Formula, Symmetry, System, Method, Remark, Result
diamond (C), -, "interstitial palladium atom (Pdᵢ), in the lowest form on its migration path", DFT-HSE06, the same calculation in r2SCAN missed its lab check, lowest principal value of the elastic dipole (positive if it expands the crystal) (charge 0) 42.6 eV; middle principal value of the elastic dipole (positive if it expands the crystal) (charge 0) 57.0 eV; highest principal value of the elastic dipole (positive if it expands the crystal) (charge 0) 100.8 eV
diamond cubic Si, "Fd3̄m, no. 227", "indium substitutional (In(Si)), in its lowest form at each charge", DD-r2SCAN, -, lowest principal value of the elastic dipole (positive if it expands the crystal) (charge 0) 2.3 eV; middle principal value of the elastic dipole (positive if it expands the crystal) (charge 0) 9.8 eV; highest principal value of the elastic dipole (positive if it expands the crystal) (charge 0) 9.8 eV
C54-TiSi₂, -, lithium-on-titanium substitution (Li(Ti)), DFT-PBEsol, not checked against measurements, lowest principal value of the elastic dipole (positive if it expands the crystal) -2.2 eV; middle principal value of the elastic dipole (positive if it expands the crystal) 0.7 eV; highest principal value of the elastic dipole (positive if it expands the crystal) 3.8 eV
α-Al₂O₃, "R3̄c, no. 167", "complex formed by a chlorine-on-oxygen substitution and an oxygen-site vacancy (Cl(O)–V(O)), in its lowest form at each charge", DFT-HSE06, not checked against measurements, "lowest principal value of the elastic dipole (positive if it expands the crystal) (charge +1, Fermi level at the valence band top) 9.7 eV; middle principal value of the elastic dipole (positive if it expands the crystal) (charge +1, Fermi level at the valence band top) 14.2 eV; highest principal value of the elastic dipole (positive if it expands the crystal) (charge +1, Fermi level at the valence band top) 25.5 eV"